Calculated properties

| Compound | Case | Functional | Remark | Result |
|---|---|---|---|---|
| α-cristobalite SiO2(101) with 4.9 single silanols per nm² | reaction O-H* + SnMe(NMe2)3 → O-SnMe(NMe2)2* + HNMe2 (first ligand exchange), 1.63 nm² cell | HSE06-D3(BJ)//r²SCAN+rVV10 | not checked against measurements | reactant adsorption energy (negative if bound) -1.42 eV; energy of reaction ΔEr (reactants and products both separated) -1.45 eV; ΔE_rxn (separated reactants → separated products, best site found) -1.52 eV; energy change on going from infinitely separated reactants to surface-bound products, before any desorb -1.88 eV; ΔE for desorption of the volatile product 0.43 eV |
| Si(110) surface with each topmost Si atom bonded to one H atom | etch step (*Si)(*SiH)2Si(CH3) + H2O(g) → (*Si)(*SiH)Si(CH3)(OH) + *SiH2 (H2O breaking the Si-Si chain bond), computational cell spanning 1.25 nm² in the surface plane | r²SCAN+rVV10 | not checked against measurements | reactant adsorption energy (negative if bound) -0.18 eV; product energy relative to the separated reactants 0.68 eV |
| Cl/Ge(100)-(2×1) with Cl-Ge-Ge-Cl dimers | etch step (*Ge)GeCl3 + HF(g) → *GeH + GeCl3F(g) (HF breaking the last Ge-Ge back bond; once the site has reacted with 2 Cl2), computational cell spanning 1.28 nm² in the surface plane | rev-vdW-DF2//r²SCAN+rVV10 | not checked against measurements; includes the strain of a crowded layer | reactant adsorption energy (negative if bound) -0.35 eV |
| β-Si3N4(0001) with respective NH2 and NH surface densities of 6.0 and 6.0 nm⁻² | reaction N-H* + Nb(OEt)5 → N-Nb(OEt)4* + EtOH (first ligand exchange), calculated in a cell of 1.50 square nanometers | r²SCAN+rVV10 | not checked against measurements | reactant adsorption energy (negative if bound) -1.37 eV; energy of reaction ΔEr (reactants and products both separated) -0.11 eV; ΔE_rxn (separated reactants → separated products, best site found) -0.20 eV; energy change on going from infinitely separated reactants to surface-bound products, before any desorb -0.70 eV; ΔE for desorption of the volatile product 0.59 eV |
| hydroxylated α-Al2O3(0001) surface with 15.3 nm⁻² of bridging OH | reaction O-H* + SiHMe3 → O-SiMe3* + H2 (first ligand exchange), calculated in a cell of 1.37 square nanometers | rev-vdW-DF2//r²SCAN+rVV10 | not checked against measurements | reactant adsorption energy (negative if bound) -0.42 eV; energy of reaction ΔEr (reactants and products both separated) 0.39 eV; ΔE_rxn (separated reactants → separated products, best site found) -0.89 eV; energy change on going from infinitely separated reactants to surface-bound products, before any desorb 0.31 eV; ΔE for desorption of the volatile product 0.08 eV |